Simulation summary

Crystal & System & Method & Remark & Optimal packing density among 3.2, 3.74 and 4.48 (lowest energy per molecule) [molecules/nm²] \\
\hline
bare TiN(100) & ordered monolayer of the phosphonic acid C6H7O3P (R-PO(OH)2 → RPO3H* + ½ H2, R = phenyl) & rev-vdW-DF2 & this kind of calculation missed its lab check & 3.74 \\